Computed values

compound	symmetry	system	theory	remark	result
CaLiSb	#62	evaluated at temperature T = 300 K	r2SCAN	-	phonon thermal conductivity along the a axis 4.2 W/(m·K); κ_ph ∥ b 4.3 W/(m·K); lattice thermal conductivity κ_l in the c direction 2.9 W/(m·K)
NiMoP8	#163	electron carriers	r2SCAN+SOC	The undoped crystal's own electrons and holes change the coefficient by 10 μV/K or more up to 10²⁰ per cm³ at 300 K, up to 10²¹ at 600 K and up to 10²¹ at 900 K, and the second set's often at heavier doping and lower temperature too. Those values, of which some even have their sign reversed, hang on the overlap, and on giving electrons and holes the same relaxation time. r2SCAN can close a real gap. HSE06 gives these bands no gap	(S²σ/τ)_max at T = 300 K 5.9 ×10¹⁰ W/(m K² s); (S²σ/τ)_max at T = 600 K 9.7 ×10¹⁰ W/(m K² s); (S²σ/τ)_max at T = 900 K 5.5 ×10¹⁰ W/(m K² s)